Computed values

Compound & System & Functional & Remark & Result \\
\hline
surface obtained by adsorbing 1.7 HBr per nm² on the bare (111) face of bixbyite-structured In$_{2}$O$_{3}$ & cell area 1.78 nm² & r2SCAN+rVV10 & - & average Bader charge on added Br atoms coordinated to 2 In -0.63 e; mean Br-In bond distance for added Br coordinated to 2 In 2.859 angstrom \\
AlN(10-10), with one NH2 on each top Al and one H on each top N, after adsorbing 4.3 HCl per nm² & cell area 0.93 nm² & r2SCAN+rVV10 & - & average Bader charge on added H atoms coordinated to 1 N 0.47 e; mean H-N bond distance for added H coordinated to 1 N 1.043 angstrom \\
a rearranged form of amorphous SiO2 with OH, after replacing 1.4 OH per nm² by F & 1.45 nm² cell & r2SCAN+rVV10 & one patch of a glass that a learned potential made & average Bader charge on added F atoms coordinated to 1 Si -0.86 e; mean F-Si bond distance for added F coordinated to 1 Si 1.568 angstrom \\
reconstructed clean β-Ga$_{2}$O$_{3}$(010) surface after adsorption of 2.9 H/nm² & cell area 1.37 nm² & r2SCAN+rVV10 & a rebuilt layer, which a real surface needn't reach & average Bader charge on added H atoms coordinated to 1 Ga -0.30 e; mean H-Ga bond distance for added H coordinated to 1 Ga 1.522 angstrom \\
fluorinated monoclinic ZrO2(001), with 7.5 bridging F per nm², after adsorbing 5.6 HF per nm² & 1.07 nm² cell & r2SCAN+rVV10 & a rebuilt layer, which a real surface needn't reach & average Bader charge on added H atoms coordinated to 1 O 0.65 e; mean H-O bond distance for added H coordinated to 1 O 0.973 angstrom \\
initially bare monoclinic HfO2(-111), after replacing 10.7 O per nm² by 2 F each & 1.31 nm² cell & r2SCAN+rVV10 & a rebuilt layer, which a real surface needn't reach & average Bader charge on added F atoms coordinated to 2 Hf -0.74 e; mean F-Hf bond distance for added F coordinated to 2 Hf 2.104 angstrom \\
β-Si$_{3}$N$_{4}$ (10$\bar{1}$0) facet modified from the bare state by swapping out 2 N for 3 O at a coverage of 0.8 swaps per nm² & cell area 1.32 nm² & r2SCAN+rVV10 & a rebuilt layer, which a real surface needn't reach & average Bader charge on added O atoms coordinated to 2 Si -1.67 e; mean O-Si bond distance for added O coordinated to 2 Si 1.654 angstrom \\
S/Ru(0001) with 15.9 S atoms nm⁻² adsorbed on the originally clean surface & cell area 0.76 nm² & r2SCAN+rVV10 & a rebuilt layer, which a real surface needn't reach & average Bader charge on added S atoms coordinated to 3 Ru -0.41 e; mean S-Ru bond distance for added S coordinated to 3 Ru 2.285 angstrom \\
Si$_{0.5}$Ge$_{0.5}$(100)-(2×1) with one H per dimer atom, after I substitution of 0.8 H per nm² & cell area 1.23 nm² & r2SCAN+rVV10 & one random arrangement of the alloy & average Bader charge on added I atoms coordinated to 1 Ge -0.37 e; mean I-Ge bond distance for added I coordinated to 1 Ge 2.557 angstrom \\
Cl/Pt(111) with 7.5 Cl atoms nm⁻² adsorbed on the originally clean surface & cell area 0.80 nm² & r2SCAN+rVV10 & r2SCAN+rVV10's magnetism here may be an artefact & average Bader charge on added Cl atoms coordinated to 2 Pt -0.30 e; mean Cl-Pt bond distance for added Cl coordinated to 2 Pt 2.410 angstrom \\
I/Al(110) with 1.1 I atoms nm⁻² adsorbed on the originally clean surface & cell area 0.90 nm² & r2SCAN+rVV10 & - & average Bader charge on added I atoms coordinated to 2 Al -0.76 e; mean I-Al bond distance for added I coordinated to 2 Al 2.789 angstrom \\
HBr-adsorbed Ge(100) (θ = 4.7 HBr/nm², clean starting surface: p(2×2), buckled dimers) & cell area 1.28 nm² & r2SCAN+rVV10 & a rebuilt layer, which a real surface needn't reach & average Bader charge on added H atoms coordinated to 1 Ge -0.28 e; mean H-Ge bond distance for added H coordinated to 1 Ge 1.530 angstrom \\
HF-dosed fluorinated α-Al$_{2}$O$_{3}$(0001), 15.3 bridging F/nm² before dosing and 0.7 HF/nm² adsorbed & cell area 1.37 nm² & r2SCAN+rVV10 & - & average Bader charge on added F atoms coordinated to 1 H -0.73 e; mean F-H bond distance for added F coordinated to 1 H 0.924 angstrom \\
wurtzite ZnO(10$\bar{1}$0) (initially clean) at a coverage of 3.0 HBr/nm² & cell area 1.34 nm² & r2SCAN+rVV10 & - & average Bader charge on added Br atoms coordinated to 2 Zn -0.57 e; mean Br-Zn bond distance for added Br coordinated to 2 Zn 2.518 angstrom \\
Cl/Cu(100) with 3.9 Cl atoms nm⁻² adsorbed on the originally clean surface & cell area 1.01 nm² & r2SCAN+rVV10 & - & average Bader charge on added Cl atoms coordinated to 4 Cu -0.56 e; mean Cl-Cu bond distance for added Cl coordinated to 4 Cu 2.449 angstrom \\
initially bare W(110), after adsorbing 21.2 H per nm² & 0.85 nm² cell & r2SCAN+rVV10 & - & average Bader charge on added H atoms coordinated to 2 W -0.38 e; mean H-W bond distance for added H coordinated to 2 W 1.888 angstrom \\